Q: What does DFT-PBEsol give for ⅔ H + ⅓ Br on Si(111) at +0.5% strain?
A: The reaction energy for surface grafting is -0.255 eV per site.